Computed values

Formula; Space group; System; Functional; Remark; Result; measured
ordered Hg0.5Zn0.5Se; I-42d; -; HSE06; -; formation energy -0.6 eV/atom; -
intermetallic MnFe2Al3; -; film with its surfaces parallel to the (101) planes, slab thickness ca. 8 Å, Miller indices {310} in the underlying cubic lattice, Ga substitution at the outermost Al positions; r2SCAN; doubtful: the cell isn't fully relaxed; net magnetic moment 1.0 μB/atom; -
intermetallic TiW3(010) surface; Immm; 8.9 Å thick film; r2SCAN+SOC; -; density of states within about 0.2 eV of the Fermi level 0.934 states/eV per atom; -
Cu2 Hg1 Se1 Si1 Te3; Cm; -; PET-OMat-S (machine-learned potential); -; bulk modulus 49 GPa; -
intermetallic BaPtAl2(001) surface; Cmcm; 11.0 Å thick film; rev-vdW-DF2; -; density of states within about 0.2 eV of the Fermi level 0.654 states/eV per atom; -
Ge2 Pd1 Pt5 Si1; Cm; neutral platinum vacancy (site 2 of 3), 27-atom simulation cell, with respect to the elemental phases; N12; doubtful: it includes the strain energy of another functional's geometry; formation energy 1.6 eV; -
Ge1 Se1 Te1; C2/m; -; rVV10; -; volume 30 Å³/atom; -
intermetallic YHfCu4(101) surface; P4/mmm; 9.3 Å thick film; HSE12s; -; work function 4.2 eV; -
UTi2O6 (uranium titanium oxide); C2/m; (110) slab, 3.4 Å thick film; PBEsol; -; net magnetic moment 0.2 μB/atom; -
Ti2Si3; Fmmm; Zr substituting for Ti (11-fold site), 1 in 12; SevenNet-l3i5 (machine-learned potential); -; substitution energy -0.4 eV; -
intermetallic V5Al2(001) surface; C2/m; 6.6 Å thick film; HSE06; -; computed band gap 0.0 eV; -
intermetallic MgPt8; I4/mmm; -; HSE06; doubtful: it includes the strain energy of another functional's geometry; formation energy -0.3 eV/atom; -
Cs1 F4 Sb1; C2; -; HSE06; -; formation energy -2.6 eV/atom; -
Cu2 S4 Si1 Zn1; Pmn21; iodine atom occupying a sulfur lattice site (site 1 of 3), 6.25% I substitution; HSE06; -; "computed widest gap near the Fermi level 1.348 eV; computed gap between filled and empty levels 0.824 eV; net spin moment of the cell 1 μB; largest spin moment on one atom 0.258 μB"; undoped Cu2 S4 Si1 Zn1 (orthorhombic, wurtzite-derived, Pmn21): band gap = 3.04 eV
Cs2MnCl4 (cesium manganese chloride); C2/m; iron atom occupying a manganese lattice site, 1 in every 4 substituted; optB88-vdW; -; "net spin moment of the cell 1 μB; largest spin moment on one atom 4.469 μB"; -
BaMgAu2Ga; I-4m2; In substituting for Au, 1 in 10; PET-OMat-S (machine-learned potential); -; substitution energy 0.8 eV; -